Simulation summary

LaCuSi in P63/mmc, r2SCAN lattice parameters and atomic positions by r2SCAN meta-GGA => ballistic conductance per area (across the (0001) plane) 0.116 ×10¹⁵ S/m², ballistic conductance per area (across the (10-10) plane) 0.216 ×10¹⁵ S/m², ballistic conductance per area (across the (11-20) plane) 0.217 ×10¹⁵ S/m², ballistic conductance per area (across the (10-11) plane) 0.208 ×10¹⁵ S/m²